compound & space group & theory & result \\
\hline
terbium iron borate & R32 & r²SCAN+U & density 4.66 g/cm³; energy above competing phases 19 meV/atom \\
TaWNi$_{3}$Ir$_{3}$ & P$\bar{6}$m2 & r2SCAN meta-GGA & formation energy -0.36 eV per atom \\